Simulation summary

According to r²SCAN on r²SCAN+rVV10 geometries, an O atom (bonded to C and Si; one of 2 alike) of intact adsorbed Si(OEt)4 on (2×2)-O_hcp/Ru(0001) at θ_O = 0.25 (0.99 nm⁻² coverage) (remark: the hole is probably overscreened in this small cell) has a Bader atomic charge q(O) in the core-hole final state, hole charge counted of -0.80 e and an extra electrons in the adsorbate's Bader volumes with the core hole relative to the ground state (overestimate of charge transfer) of 0.31. At the r²SCAN level, an O_i center in cubic Y2O3 (net charge +2 e) shows an atoms-in-molecules (AIM) charge of one oxygen atom 3.1 Å from the defect's center of -1.46 e, an atoms-in-molecules (AIM) charge of one oxygen atom 3.2 Å from the defect's center of -1.46 e, an atoms-in-molecules (AIM) charge of one oxygen atom 3.3 Å from the defect's center of -1.47 e, an atoms-in-molecules (AIM) charge of one yttrium atom 3.4 Å from the defect's center of 2.20 e, an average Bader charge of 2 O atoms 3.5 Å from the defect center of -1.46 e and an atoms-in-molecules (AIM) charge of one oxygen atom 3.6 Å from the defect's center of -1.47 e. At the r²SCAN level, a C_O center in bixbyite In2O3 (Ia-3) (net charge +2 e) shows an atoms-in-molecules (AIM) charge of one oxygen atom 2.8 Å from the defect's center of -1.26 e, an atoms-in-molecules (AIM) charge of one oxygen atom 3.0 Å from the defect's center of -1.28 e, an atoms-in-molecules (AIM) charge of one oxygen atom 3.1 Å from the defect's center of -1.26 e, an atoms-in-molecules (AIM) charge of one oxygen atom 3.2 Å from the defect's center of -1.27 e, an atoms-in-molecules (AIM) charge of one indium atom 3.2 Å from the defect's center of 1.54 e and an atoms-in-molecules (AIM) charge of one oxygen atom 3.3 Å from the defect's center of -1.26 e. According to r²SCAN on r²SCAN+rVV10 geometries, an O atom (bonded to C, and to Si of the surface; O-C 1.20 Å, O-surface Si 1.95 Å) of intact adsorbed W(CO)6 on clean Si(100)-p(2×2) with buckled dimers (0.85 nm⁻² coverage) (remark: at best metastable, as a reacted form is lower) has a Q_Bader of O (ground state) of -1.34 e.